Formula	Space group	System	Theory	Remark	Result
La4PSe2S	I4/mmm	-	SevenNet-l3i5 (machine-learned potential)	-	modulus of rigidity (Hill average) 31.87 GPa; Young's modulus (Voigt–Reuss–Hill average) 83.16 GPa; elastic modulus C11 171.7 GPa; elastic modulus C12 25.78 GPa; elastic modulus C13 23.25 GPa; elastic modulus C33 152.2 GPa
HgSnBi2	R-3m	(11-20) surface, 6.6 Å film	r²SCAN	-	work function Φ 3.99 eV
InLa5Te4	I4/m	-	r²SCAN	-	cell parameter a 10.33 Å; c-axis lattice parameter 6.510 Å
GaNiPdSc(110) surface	F-43m	6.5 Å film	HSE	-	electronic density of states near the Fermi level (within about 0.2 eV) 0.466 states/eV per atom
InB2P2As	P3m1	Ge substituting for As, 1 in 4	r2SCAN+SOC	-	electronic density of states near the Fermi level (within about 0.4 eV) 0.088 states/eV per atom
Au6LaSi2	P4/mmm	neutral V_Si, 36-atom cell	HSE	-	electronic density of states near the Fermi level (within about 0.4 eV) 0.284 states/eV per atom
Co8MoNb2Ta	P-4m2	vanadium dopant on a niobium site, 1 in 4	r²SCAN	-	spin polarization near the Fermi level -12.14 %; maximum spin magnetic moment on a single atom 1.686 μB
Mg2HgSe2Te	Cmc21	-	SevenNet-0 (machine-learned potential)	-	compression modulus 40 GPa
NiCuTi4	P4/mmm	-	PET-OMat-S (machine-learned potential)	-	modulus of rigidity (Hill average) 53.08 GPa; Young's modulus (Voigt–Reuss–Hill average) 139.8 GPa; elastic modulus C11 199.6 GPa; elastic modulus C12 74.77 GPa; elastic modulus C13 112.3 GPa; elastic modulus C33 150.1 GPa
Zr2NbCo4Ge4	Imm2	-	GGA-PBEsol	-	longitudinal sound velocity v_l (polycrystalline) 6.118 km s⁻¹; transverse wave speed c_T in a polycrystalline solid 3.358 km s⁻¹; elastic Debye temperature θ_D 460.4 K
Sc2MnNi2	C2/m	neutral Mn-on-Sc antisite, 30-atom cell, from the pure elements	BEEF-vdW	doubtful: it includes the strain energy of another functional's geometry	energy of formation 1.07 eV
Ge2CSn3Si2	Cm	-	r2SCAN+rVV10	doubtful: it includes the strain energy of another functional's geometry	heat of formation 0.28 eV/atom
V2OF4	C2/c	-	GGA-PBEsol	-	theoretical E_gap 0.62 eV
Ti5Pd	P4/mmm	(110) surface, 4.1 Å film	HSE12s	-	work function Φ 3.96 eV
sodium iodate(100) surface	Pnma	12.8 Å film	HSEsol	doubtful: it includes the strain energy of another functional's geometry	surface energy per unit area 0.32 J/m^2
Al3PtCo2	P2/m	-	PET-OMat-S (machine-learned potential)	-	modulus of rigidity (Hill average) 57.87 GPa; Young's modulus (Voigt–Reuss–Hill average) 155.9 GPa; Poisson's ratio (Voigt–Reuss–Hill average) 0.347; longitudinal sound velocity v_l (polycrystalline) 5.377 km s⁻¹; transverse wave speed c_T in a polycrystalline solid 2.602 km s⁻¹; elastic Debye temperature θ_D 372.6 K
LaSr2NaS4	P2/m	neutral V_S (next to 1 La, 2 Na and 3 Sr), 32-atom cell	GGA-PBEsol	doubtful: the moment doesn't fit the electron count, so bands are partly filled on this k-mesh	total magnetic moment per cell 1.091 μB; maximum spin magnetic moment on a single atom 0.055 μB
Ga3Co2RhZr3	-	(10-10) film, about 12 Å thick (on the ordered crystal's own axes), with Mn for the outermost Co	r²SCAN	doubtful	maximum spin magnetic moment on a single atom 4.057 μB
Ho2CN2O2	P-3m1	-	r²SCAN	-	net spin moment 1.14 μB per atom
Ga2AgSc2	C2/m	Zr_Sc (next to 4 Ag and 6 Ga), 1 in 12	r2SCAN+rVV10	-	electronic density of states near the Fermi level (within about 0.4 eV) 0.588 states/eV per atom
RhNiF6	P312	-	GGA-PBEsol	-	heat of formation -1.56 eV/atom
Al3Ag(100) surface	P4/nmm	10.1 Å film	r²SCAN	-	mean nearest-neighbor separation 2.759 Å; film thickness (nucleus to nucleus) 8.573 Å; smallest interatomic separation 2.723 Å
ScZr4Ru5	P4/mmm	(110) surface, 6.8 Å film	r²SCAN	-	work function Φ 4.39 eV
CuTl2AsO4	P21	-	HSE	-	cell parameter a 6.645 Å; lattice parameter b 5.430 Å; c-axis lattice parameter 8.982 Å